Computed values

| crystal | symmetry | method | result |
|---|---|---|---|
| InScSi₂Te₆ | R3, #146 | r2SCAN meta-GGA | hole DOS mass 5.93 m_e; energy separation to the next band at the valence band maximum 0.30 eV; smallest separation ΔE_min to the next band for near-edge hole states 0.00 eV; N_v*K* (electrons) 10.1 |
| ClIZr | C2/m, #12 | r2SCAN meta-GGA | hole DOS mass 1.99 m_e; energy separation to the next band at the valence band maximum 0.42 eV; smallest separation ΔE_min to the next band for near-edge hole states 0.20 eV; e–h directional contrast 23.2; averaged effective mass of the heavier carrier type (electron or hole) 1.32 m_e |
| Cu₃KS₂ | C2/m, #12 | DFT (PBE) | hole DOS mass 1.869 m_e; energy separation to the next band at the valence band maximum 0.40 eV |